r2SCAN predicts that NiHf2S4 (space group Cm) has a Pugh ratio (K/G) of 1.72, a v$_{l}$ of 4.56 km/s, a transverse elastic wave velocity v$_{t}$ of 2.61 km/s, a mean acoustic wave velocity of 2.90 km/s, a θ$_{D}$ of 324 K and a theoretical minimum κ$_{L}$ of 0.77 W/(m K).
r2SCAN predicts that IrPtRh$_{2}$ (space group R$\bar{3}$m) has a density of states at the Fermi energy of 1.23 per eV per atom.